3C-silicon carbide, C-site Zn, defect density 1e20 cm-3, +1 charge state, 3 unpaired spins, electron-phonon scattering not included by HSE06 (partly with r²SCAN force constants) + T-matrix and Boltzmann transport (remark: the same calculation in r2SCAN missed its lab check on dopants that give free carriers; the defect's scattering is probably a little low; leaves out scattering by the defect's spin or reorientation; from a small supercell, whose images affect the defect strongly) => mode-averaged phonon-defect scattering rate at ν = 2 THz 0.69 ns⁻¹, mode-averaged phonon-defect scattering rate at ν = 3 THz 11 ns⁻¹, mode-averaged phonon-defect scattering rate at ν = 4 THz 620 ns⁻¹, mode-averaged phonon-defect scattering rate at ν = 6 THz 53 ns⁻¹, mode-averaged phonon-defect scattering rate at ν = 8 THz 120 ns⁻¹, mode-averaged phonon-defect scattering rate at ν = 12 THz 130 ns⁻¹
diamond (carbon), S substitutional, neutral defects at 1e20 cm⁻³ by HSE06 (partly with r²SCAN force constants) + T-matrix and Boltzmann transport (remark: the same calculation in r2SCAN missed its lab check; from a small supercell, whose images affect the defect strongly; the force constants are rough) => mode-averaged phonon-defect scattering rate at ν = 4 THz 2.0 ns⁻¹, mode-averaged phonon-defect scattering rate at ν = 6 THz 15 ns⁻¹, mode-averaged phonon-defect scattering rate at ν = 8 THz 110 ns⁻¹, mode-averaged phonon-defect scattering rate at ν = 12 THz 400 ns⁻¹, mode-averaged phonon-defect scattering rate at ν = 16 THz 230 ns⁻¹, mode-averaged phonon-defect scattering rate at ν = 24 THz 130 ns⁻¹